First-principles data

Nb3S4 (P63/m), Gd_Nb defect, 1 in 12
functional: PBEsol
average DOS within approximately ±0.4 eV of the Fermi level: 0.388 states/eV per atom
spin polarization near the Fermi level: -0.57 %
total magnetization of the cell: 6.903 μB
largest local magnetic moment (spin contribution): 6.809 μB